## L12 PtNi3
WC results
density of states within about 0.2 eV of the Fermi level: 1.582 states/eV per atom
spin polarisation near the Fermi level: -67.65 %
largest spin moment on one atom: 0.746 μB